Simulation summary

crystal, case, method, remark, Co 3d share of the extra electron's orbital in the fragmented anion [%], Co 4s share of the extra electron's orbital in the fragmented anion [%], C 2p share of the extra electron's orbital in the fragmented anion [%], root-mean-square radius of the extra electron's orbital in the fragmented anion [Å]
gaseous CoCp(CO)(NH3), name: ammine(carbonyl)(cyclopentadienyl)cobalt, ωB97M-V//ωB97X-D3(BJ), spin-contaminated, 67, 21, 6, 1.4